Computed values

r2SCAN+rVV10 predicts that LaAgCdP2 in P3m1 has a ρ_calc of 6.29 g/cm³, a formation energy with respect to competing phases of -19 meV atom⁻¹ and a cohesion energy of 3.99 eV/atom.
optB86b-vdW predicts that TaSiAs in P4/nmm has a ρ_calc of 9.75 g/cm³ and a DOS at the Fermi level of 0.26 per eV per atom.